First-principles data

Crystal & Symmetry & System & Theory & Result \\
\hline
MoPt3Pd3 & P6_3/m & - & r2SCAN meta-GGA & formation energy -0.20 eV/atom \\
Ni2CuAl2 & P3m1 & - & DFT (PBEsol) & wavenumber of the lowest-lying optical phonon at the Brillouin zone centre (negative if imaginary) 83.61 cm-1 \\
Rb2LiCrI6 & P-3m1 & - & HISS & computed energy band gap 2.22 eV \\
In3GaSe2S2 & Cm & I substituting for Se (next to 1 Ga and 2 In), 1 in 6 & DFT-LDA & computed maximum bandgap in the neighbourhood of the Fermi energy 0.666 eV; computed electronic gap between occupied and empty levels 0.000 eV \\
GaAlN2 & Cm & - & r2SCAN meta-GGA & separation of the closest pair of atoms 1.882 Å \\
A15 Ti3Pt & - & - & HSE06 hybrid DFT & density of states within about 0.4 eV of the Fermi energy 0.865 states/eV per atom \\
RuPN & Pmn21 & - & MACE-MPA-0 (machine-learned potential) & formation energy -0.07 eV/atom \\
Pt8Al & - & (100)-oriented slab, about 8 Å thick ({110} on the underlying cubic axes) & DFT (PBEsol) & workfunction 5.31 eV \\